Formula & Space group & Theory & Result \\
\hline
Li-Mg compound Li3Mg13 & Amm2, orthorhombic & r²SCAN & plasma energy ħω_p 5.66 eV; root-mean-square Fermi velocity 9.00 ×10⁵ m/s; ρ0λ product 14.6 ×10⁻¹⁶ Ω m²; lowest plasma frequency ωp 5.32 eV; max. plasma freq. 5.95 eV; figure of merit ρλ along the optimal transport axis 13.4 ×10⁻¹⁶ Ω m² \\
AuAsTe2 & P4/mmm & r2SCAN+rVV10 & plasma energy ħω_p 8.97 eV; root-mean-square Fermi velocity 13.0 ×10⁵ m/s; ρ0λ product 8.19 ×10⁻¹⁶ Ω m²; lowest plasma frequency ωp 8.96 eV; max. plasma freq. 8.99 eV; figure of merit ρλ along the optimal transport axis 8.10 ×10⁻¹⁶ Ω m² \\
InTiSe2 & R-3m & r²SCAN & plasma energy ħω_p 4.14 eV; root-mean-square Fermi velocity 5.32 ×10⁵ m/s; ρ0λ product 17.2 ×10⁻¹⁶ Ω m²; lowest plasma frequency ωp 2.13 eV; max. plasma freq. 4.84 eV; figure of merit ρλ along the optimal transport axis 13.2 ×10⁻¹⁶ Ω m² \\
Cu3P2S8 & P-3m1, trigonal & r2SCAN+rVV10 & plasma energy ħω_p 0.17 eV; root-mean-square Fermi velocity 1.03 ×10⁵ m/s; lowest plasma frequency ωp 0.16 eV; max. plasma freq. 0.18 eV; transport spin polarisation 1 % \\
Y-Pt-Zn compound Y4PtZn & F-43m, cubic & r²SCAN & plasma energy ħω_p 1.51 eV; root-mean-square Fermi velocity 1.62 ×10⁵ m/s; ρ0λ product 40.6 ×10⁻¹⁶ Ω m² \\
Rh-Ir-In compound Rh2IrIn3 & Cmmm, orthorhombic & r²SCAN & plasma energy ħω_p 4.17 eV; root-mean-square Fermi velocity 4.34 ×10⁵ m/s; ρ0λ product 16.4 ×10⁻¹⁶ Ω m²; lowest plasma frequency ωp 3.88 eV; max. plasma freq. 4.44 eV; figure of merit ρλ along the optimal transport axis 13.7 ×10⁻¹⁶ Ω m² \\
cobalt plutonium iodide Co2PuI8 & P-1, triclinic & r2SCAN+U+rVV10 & plasma energy ħω_p 0.42 eV; root-mean-square Fermi velocity 0.66 ×10⁵ m/s; ρ0λ product 196 ×10⁻¹⁶ Ω m²; lowest plasma frequency ωp 0.33 eV; max. plasma freq. 0.50 eV; figure of merit ρλ along the optimal transport axis 154 ×10⁻¹⁶ Ω m² \\
calcium lanthanum phosphide CaLa3P4 & Pm-3m, cubic & r2SCAN+rVV10 & plasma energy ħω_p 2.89 eV; root-mean-square Fermi velocity 3.55 ×10⁵ m/s; ρ0λ product 21.5 ×10⁻¹⁶ Ω m² \\
CaIrAl & Pbcm & r²SCAN & plasma energy ħω_p 3.19 eV; root-mean-square Fermi velocity 4.60 ×10⁵ m/s; ρ0λ product 23.6 ×10⁻¹⁶ Ω m²; lowest plasma frequency ωp 1.87 eV; max. plasma freq. 3.95 eV; figure of merit ρλ along the optimal transport axis 16.8 ×10⁻¹⁶ Ω m² \\
Y5As4S & I4/m, tetragonal & r²SCAN & plasma energy ħω_p 3.48 eV; root-mean-square Fermi velocity 7.78 ×10⁵ m/s; ρ0λ product 31.9 ×10⁻¹⁶ Ω m²; lowest plasma frequency ωp 3.43 eV; max. plasma freq. 3.60 eV; figure of merit ρλ along the optimal transport axis 29.8 ×10⁻¹⁶ Ω m² \\
lanthanum palladium gallium germanide La2Pd4GaGe3 & P-4m2, tetragonal & r²SCAN & plasma energy ħω_p 4.24 eV; root-mean-square Fermi velocity 4.80 ×10⁵ m/s; ρ0λ product 14.3 ×10⁻¹⁶ Ω m²; lowest plasma frequency ωp 2.98 eV; max. plasma freq. 4.74 eV; figure of merit ρλ along the optimal transport axis 11.4 ×10⁻¹⁶ Ω m² \\
Ba-Zn-In compound Ba3Zn2In2 & C2/m, monoclinic & r²SCAN & plasma energy ħω_p 2.54 eV; root-mean-square Fermi velocity 4.03 ×10⁵ m/s; ρ0λ product 32.2 ×10⁻¹⁶ Ω m²; lowest plasma frequency ωp 1.16 eV; max. plasma freq. 3.48 eV; figure of merit ρλ along the optimal transport axis 17.6 ×10⁻¹⁶ Ω m² \\
niobium vanadium ruthenium boride Nb2VRu5B2 & P4/mbm, tetragonal & r²SCAN & plasma energy ħω_p 2.84 eV; root-mean-square Fermi velocity 4.26 ×10⁵ m/s; ρ0λ product 28.8 ×10⁻¹⁶ Ω m²; lowest plasma frequency ωp 1.39 eV; max. plasma freq. 4.51 eV; figure of merit ρλ along the optimal transport axis 12.7 ×10⁻¹⁶ Ω m² \\
vanadium(IV) telluride & P-6m2, hexagonal & r2SCAN+rVV10 & plasma energy ħω_p 0.85 eV; root-mean-square Fermi velocity 1.89 ×10⁵ m/s; ρ0λ product 139 ×10⁻¹⁶ Ω m²; lowest plasma frequency ωp 0.73 eV; max. plasma freq. 1.05 eV; figure of merit ρλ along the optimal transport axis 119 ×10⁻¹⁶ Ω m² \\
Ba-Cu-In compound BaCu3In3 & Pmmn, orthorhombic & r²SCAN & plasma energy ħω_p 4.01 eV; root-mean-square Fermi velocity 6.06 ×10⁵ m/s; ρ0λ product 20.0 ×10⁻¹⁶ Ω m²; lowest plasma frequency ωp 3.03 eV; max. plasma freq. 4.94 eV; figure of merit ρλ along the optimal transport axis 12.9 ×10⁻¹⁶ Ω m² \\
barium titanium niobium oxide Ba4TiNb3O12 & Im-3m, cubic & r2SCAN+U & plasma energy ħω_p 4.03 eV; root-mean-square Fermi velocity 5.86 ×10⁵ m/s; ρ0λ product 17.8 ×10⁻¹⁶ Ω m² \\
LaMnC2 & Cc & r²SCAN & plasma energy ħω_p 2.11 eV; root-mean-square Fermi velocity 2.63 ×10⁵ m/s; ρ0λ product 31.6 ×10⁻¹⁶ Ω m²; lowest plasma frequency ωp 1.33 eV; max. plasma freq. 2.51 eV; figure of merit ρλ along the optimal transport axis 23.4 ×10⁻¹⁶ Ω m² \\
Hf3Zr3Al2 & R32 & r²SCAN & plasma energy ħω_p 3.40 eV; root-mean-square Fermi velocity 3.25 ×10⁵ m/s; ρ0λ product 16.0 ×10⁻¹⁶ Ω m²; lowest plasma frequency ωp 3.38 eV; max. plasma freq. 3.44 eV; figure of merit ρλ along the optimal transport axis 15.7 ×10⁻¹⁶ Ω m² \\
Ca-Mg-Zn compound Ca6MgZn2 & Immm, orthorhombic & r²SCAN & plasma energy ħω_p 2.82 eV; root-mean-square Fermi velocity 3.23 ×10⁵ m/s; ρ0λ product 21.7 ×10⁻¹⁶ Ω m²; lowest plasma frequency ωp 2.64 eV; max. plasma freq. 3.02 eV; figure of merit ρλ along the optimal transport axis 18.8 ×10⁻¹⁶ Ω m² \\
W4Mo4Cr & Fmmm & r²SCAN & plasma energy ħω_p 7.10 eV; root-mean-square Fermi velocity 7.75 ×10⁵ m/s; ρ0λ product 7.99 ×10⁻¹⁶ Ω m²; lowest plasma frequency ωp 6.78 eV; max. plasma freq. 7.38 eV; figure of merit ρλ along the optimal transport axis 7.30 ×10⁻¹⁶ Ω m² \\
Zn-In-Ga compound Zn2In3Ga4 & P-1, triclinic & r²SCAN & plasma energy ħω_p 7.39 eV; root-mean-square Fermi velocity 11.6 ×10⁵ m/s; ρ0λ product 10.9 ×10⁻¹⁶ Ω m²; lowest plasma frequency ωp 6.13 eV; max. plasma freq. 8.56 eV; figure of merit ρλ along the optimal transport axis 8.61 ×10⁻¹⁶ Ω m² \\
Pd-Cu-Ag compound PdCuAg14 & Amm2, orthorhombic & r²SCAN & plasma energy ħω_p 7.20 eV; root-mean-square Fermi velocity 11.3 ×10⁵ m/s; ρ0λ product 11.4 ×10⁻¹⁶ Ω m²; lowest plasma frequency ωp 6.56 eV; max. plasma freq. 8.15 eV; figure of merit ρλ along the optimal transport axis 9.51 ×10⁻¹⁶ Ω m² \\
lanthanum niobium oxide La2NbO5 & Pnma, orthorhombic & r²SCAN & plasma energy ħω_p 0.38 eV; root-mean-square Fermi velocity 0.78 ×10⁵ m/s; ρ0λ product 291 ×10⁻¹⁶ Ω m²; lowest plasma frequency ωp 0.22 eV; max. plasma freq. 0.48 eV; figure of merit ρλ along the optimal transport axis 225 ×10⁻¹⁶ Ω m² \\
Cr-Ir-Zn compound CrIr2Zn2 & I4/mmm, tetragonal & r²SCAN & plasma energy ħω_p 3.03 eV; root-mean-square Fermi velocity 4.00 ×10⁵ m/s; ρ0λ product 24.2 ×10⁻¹⁶ Ω m²; lowest plasma frequency ωp 2.99 eV; max. plasma freq. 3.11 eV; figure of merit ρλ along the optimal transport axis 23.4 ×10⁻¹⁶ Ω m² \\
titanium iron arsenide Ti6FeAs2 & P-62m, hexagonal & r²SCAN & plasma energy ħω_p 1.58 eV; root-mean-square Fermi velocity 1.66 ×10⁵ m/s; ρ0λ product 37.5 ×10⁻¹⁶ Ω m²; lowest plasma frequency ωp 1.04 eV; max. plasma freq. 2.30 eV; figure of merit ρλ along the optimal transport axis 20.2 ×10⁻¹⁶ Ω m² \\
Mo-Rh-Ir compound MoRh2Ir & Ama2, orthorhombic & r²SCAN & plasma energy ħω_p 4.85 eV; root-mean-square Fermi velocity 4.21 ×10⁵ m/s; ρ0λ product 9.69 ×10⁻¹⁶ Ω m²; lowest plasma frequency ωp 4.49 eV; max. plasma freq. 5.14 eV; figure of merit ρλ along the optimal transport axis 8.98 ×10⁻¹⁶ Ω m² \\
Sc-Co-In compound Sc5CoIn2 & Pbam, orthorhombic & r²SCAN & plasma energy ħω_p 1.47 eV; root-mean-square Fermi velocity 1.68 ×10⁵ m/s; ρ0λ product 42.1 ×10⁻¹⁶ Ω m²; lowest plasma frequency ωp 1.43 eV; max. plasma freq. 1.54 eV; figure of merit ρλ along the optimal transport axis 39.9 ×10⁻¹⁶ Ω m² \\
V-Cr-Pd compound VCr2Pd8 & C2/m, monoclinic & r²SCAN & plasma energy ħω_p 2.52 eV; root-mean-square Fermi velocity 2.06 ×10⁵ m/s; ρ0λ product 17.9 ×10⁻¹⁶ Ω m²; lowest plasma frequency ωp 2.25 eV; max. plasma freq. 2.73 eV; figure of merit ρλ along the optimal transport axis 15.6 ×10⁻¹⁶ Ω m² \\
Zr8Pd3Ag & P4/mmm & r²SCAN & plasma energy ħω_p 3.89 eV; root-mean-square Fermi velocity 4.65 ×10⁵ m/s; ρ0λ product 16.4 ×10⁻¹⁶ Ω m²; lowest plasma frequency ωp 3.06 eV; max. plasma freq. 4.24 eV; figure of merit ρλ along the optimal transport axis 13.5 ×10⁻¹⁶ Ω m² \\
LuUCu4Si4 & P4/mmm & r²SCAN & plasma energy ħω_p 3.19 eV; root-mean-square Fermi velocity 4.50 ×10⁵ m/s; ρ0λ product 24.5 ×10⁻¹⁶ Ω m²; lowest plasma frequency ωp 1.87 eV; max. plasma freq. 3.67 eV; figure of merit ρλ along the optimal transport axis 19.2 ×10⁻¹⁶ Ω m² \\
Sr-Pt-Ga compound Sr3Pt3Ga8 & Immm, orthorhombic & r²SCAN & plasma energy ħω_p 3.50 eV; root-mean-square Fermi velocity 6.50 ×10⁵ m/s; ρ0λ product 27.3 ×10⁻¹⁶ Ω m²; lowest plasma frequency ωp 3.22 eV; max. plasma freq. 3.92 eV; figure of merit ρλ along the optimal transport axis 20.0 ×10⁻¹⁶ Ω m² \\
ZrAu3Zn & C2/m & r²SCAN & plasma energy ħω_p 3.93 eV; root-mean-square Fermi velocity 6.50 ×10⁵ m/s; ρ0λ product 22.4 ×10⁻¹⁶ Ω m²; lowest plasma frequency ωp 2.73 eV; max. plasma freq. 4.69 eV; figure of merit ρλ along the optimal transport axis 17.1 ×10⁻¹⁶ Ω m² \\